Calculated properties

Q: What does HSE06 ΔSCF on r²SCAN+rVV10 geometries give for a C atom (in a molecule with no bond to the surface; bonded to 3 H and C) of intact adsorbed Si(nPr)(OMe)3 on (101) face of alpha-cristobalite SiO2 carrying 4.9 hydroxyls per square nanometre as single silanols (at a coverage of 0.61/nm²) (remark: its lab check passed, but had no case like this)?
A: The core-level C 1s binding energy (from the vacuum level of the adsorbate-free surface, calibrated to one measured line) is 291.08 eV.

Q: What does rev-vdW-DF2 give for an ordered monolayer of the carboxylic acid C19H38O2 (R-COOH → RCOO* + ½ H2, R = octadecyl) on bare (110)-oriented RuAl surface (molecules packed at 3.19 per nm², 2 to a cell) (remark: this kind of calculation missed its lab check; r2SCAN+rVV10's magnetism here may be an artefact; such changes were mostly too negative)?
A: The change in work function on coating is -1.07 eV.

Task: estimate the DD-r²SCAN result for C on O's site next to a vacancy of O in monoclinic HfO2 [P21/c] (on the O site with 4 Hf neighbours at a mean 2.20 Å and the O site with 4 Hf neighbours at a mean 2.20 Å, net spin 1 μB at charge -1 and 0 μB at charge -2, in a metastable form at charge -1) (remark: such values missed their lab check).
Answer: emission width at 0 K (electron capture at charge -1) 0.46 eV

Q: What does rev-vdW-DF2 give for cyclo[C(CHCH3)CHCHCHCH] adsorbed on Ni-terminated δ-Ni2Si(100) (axes b < a < c) precovered with 15.3 Si per nm² (1.05 nm² cell)?
A: The shortest bond from adsorbate C to surface Si is 1.98 Å and the longest C-C bond length within the adsorbate is 1.53 Å.

Task: estimate the r2SCAN result for Fe_i in wurtzite BeO [P63mc] (remark: a lower state may be missing; the guest may have taken a host atom's site).
Answer: unpaired electrons (charge +3) 5, unpaired electrons (charge +2) 4, local moment on the Fe atom (charge +3, in its PAW sphere) 4.01 μB and local moment on the Fe atom (charge +2, in its PAW sphere) 3.52 μB

Task: estimate the CCSD(T)//ωB97X-D3(BJ) result for the gas-phase dissociative electron attachment e⁻ + VHEt3 → VEt3⁻ (rearranged) + H (remark: not checked against measurements; some of this molecule's thresholds have a large triples correction).
Answer: thermochemical threshold energy at 0 K 1.49 eV

Q: What does r²SCAN+rVV10 give for the reaction O-H* + P(NMe2)3 → O-P(NMe2)2* + HNMe2 (first ligand exchange) on hydroxylated α-Al2O3(0001) surface bearing 15.3 bridging OH per nm² (in-plane supercell area of 1.37 nm²)?
A: The H-N distance at the transition state (a bond that the reaction forms) is 1.02 Å, the P-O distance at the transition state (a bond that the reaction forms) is 1.89 Å, the O-H distance at the transition state (a bond that the reaction breaks) is 2.29 Å and the P-N distance at the transition state (a bond that the reaction breaks) is 2.36 Å.

Task: estimate the rev-vdW-DF2 result for Co diffusion in bulk Cu (remark: the same calculation in r2SCAN missed its lab check).
Answer: migration barrier of the pair of substitutional Co and a vacancy on Cu sites 0.99 eV

Task: estimate the PBEsol on HSE06 geometries result for an O vacancy (charge +2; 6.8 Å into the amorphous In3GaZn2O8 from the interface; nearest its centre are O at 1.7 Å, Zn at 2.2 Å and Zn at 2.4 Å) in a stack of a-Al2O3-coated a-In3GaZn2O8 (remark: atoms' shifts narrowly missed their lab check; one small model of the interface; includes a wider rearrangement of the stack; an unsure alignment).
Answer: initial-state O 1s binding-energy shift caused by the defect (one atom 1.7 Å from the defect's centre) -0.23 eV, initial-state Zn 2p binding-energy shift caused by the defect (one atom 2.2 Å from the defect's centre) 1.15 eV, initial-state Zn 2p binding-energy shift caused by the defect (one atom 2.4 Å from the defect's centre) 0.46 eV, initial-state O 1s binding-energy shift caused by the defect (one atom 2.5 Å from the defect's centre) 0.71 eV, initial-state Zn 2p binding-energy shift caused by the defect (one atom 2.7 Å from the defect's centre) 0.24 eV and initial-state O 1s binding-energy shift caused by the defect (one atom 3.0 Å from the defect's centre) -0.20 eV

Q: What does LAK on r²SCAN geometries give for a Zn atom (bonded to 4 O at 1.89 to 2.05 Å) in a-InGaZnO (In:Ga:Zn = 1:3:6) (quenched structure 8, no defects) (remark: such values missed their lab check; a learned potential made the glass; the sign means little, as η is near 1)?
A: The quadrupole coupling C_Q of ⁶⁷Zn is -18.4 MHz.

Task: estimate the PBEsol on r²SCAN geometries result for Ni interstitial in a-Hf2Si2O5N2 (charge state q = 0, arithmetic mean over cells) (remark: not checked against measurements; a learned potential made the glass).
Answer: barrier to migrate 10 Å from its lowest site 2.07 eV

Q: What does HSE06 on r²SCAN+rVV10 geometries give for Sc on the Ga site at the 180° domain boundary on the (11-20) plane in wurtzite GaN (armchair-type inversion boundary, defect charge 0, wall area per defect 114 Å²) (remark: not checked against measurements)?
A: The binding energy to the wall (positive if they attract) is 0.107 eV and the size of its energy difference between the two domains is 0.000 eV.